DFT results

Cu2InAlS4 (space group I-42m), -4.5% uniaxial strain along [001], other dimensions held by HISS -> calculated min. direct gap 2.518 eV, strain energy per atom 13.39 meV per atom, tension-positive uniaxial stress -4.965 GPa
AsGa3P2 (space group I-4m2), (001) plane strained biaxially by -3%, remaining dimensions unchanged by DD-r2SCANH -> calculated min. direct gap 2.320 eV
CSi7 (space group P-4m2) by HSE06 (remark: doubtful) -> calculated min. direct gap 0.272 eV
AgO6Sb3 (space group P2/m) by LDA -> calculated min. direct gap 0.318 eV